First-principles data

Formula, Symmetry, Theory, Result
B7N5O3, P-6m2, DFT (r2SCAN), volume 9.5 Å³ per atom
RbY3Hf2O9, P21, r2SCAN+rVV10, density 6.74 g/cm³; energy above competing phases 41 meV/atom; cohesive energy 7.18 eV/atom